Formula; Case; Functional; Remark; Band position (harmonic approximation) [cm⁻¹]; Harmonic vibrational frequency upon H-to-D isotopic substitution [cm⁻¹]
fully H-covered Si(111) surface (one terminal H per first-layer Si); band of the antisymmetric Mo-O stretch of O bonded to Mo (one mode per cell) at the reacting site after the step Si-H* + MoO2Cl2 → Si-MoO2Cl* + HCl, lateral cell size 1.2 nm²; r2SCAN+rVV10; the product may have lower forms; 975; 975